Calculated properties

Calculations on ordered Ge0.125Si0.875 (I-42m) with the study of doping limits (r2SCAN, against HSE06's band edges) yield an EF − EV at the p-type doping limit of -1.40 eV and an n-type dopability limit below the conduction-band minimum (CBM) of -1.36 eV. With r2SCAN+U, we obtain for nickel orthogermanate (Pnma) a total magnetic moment per atom of 0.00 μ_B/atom.